Calculated properties

According to PBEsol, the tetragonal Li2SnF6(0 0 1) surface (space group P4_2/mnm) (9.2 Å thin film) has an ionisation energy of 8.7 eV. According to MGGAC, the (11-20) surface of Sn3SeTe2 (space group P-3m1) (8.7 Å film) has an ionisation energy of 5.0 eV.